Calculated properties

[r2SCAN+rVV10] NbWTe4 (space group Cm): formation energy from the elements = -0.3 eV per atom
[BLYP] rhombohedral Tl2O6BrCl (space group R3m): formation energy from the elements = -0.2 eV per atom